We ran DFT (r2SCAN) on CuFeGa$_2$Ir$_2$Ti$_2$ in I$\bar{4}$, No. 82 and found that its calculated electronic band gap is 0.00 eV.
When ZrRuCoAl in F-43m (on the lattice of ZrRuCoGa) is calculated with hybrid DFT (HSE06) (remark: doubtful), the calculated electronic band gap is 0.68 eV.
When La$_2$O$_6$PtZn in P2$_1$/c, No. 14 is calculated with TM, the calculated electronic band gap is 1.85 eV.
When BaCuPS$_4$ in I$\bar{4}$, No. 82 (biaxially strained by +4.5% in the (001) plane) is calculated with vdW-DF-cx, the calculated electronic band gap is 2.42 eV.
When CdPb$_6$S$_7$ in I4/mmm, No. 139 is calculated with hybrid DFT (HSE06), the calculated electronic band gap is 1.22 eV.
When hexagonal-diamond germanium (shear strain of +3% between the [0001] and [1$\bar{1}$00] directions) is calculated with hybrid DFT (HSE06), the calculated electronic band gap is 0.29 eV.
When Cs3MnCl5 in I4/mcm is calculated with HISS, the calculated electronic band gap is 6.19 eV.
We ran TASK on F$_6$HgPt in R$\bar{3}$, No. 148 and found that its calculated electronic band gap is 2.54 eV.
We ran rev-vdW-DF2 on PoTi in P6$_3$/mmc, No. 194 and found that its calculated electronic band gap is 0.00 eV.
When Cu2ZnSnSe2Te2 in P1 is calculated with DFT-PBEsol, the calculated electronic band gap is 0.00 eV.
We ran hybrid DFT (HSE06) on Ag$_2$LiSe$_4$Ta in I$\bar{4}$, No. 82 (under uniaxial strain of -4.5% in the [100] direction, other dimensions fixed) and found that its calculated electronic band gap is 1.99 eV.
We ran hybrid DFT (HSE06) on ditungsten boride (W$_2$B) in I4/mcm, No. 140 (external pressure of 9 GPa) and found that its calculated electronic band gap is 0.00 eV. In the lab, W2B (I4/mcm) at ambient pressure shows a band gap of 0 eV (a metal, no gap).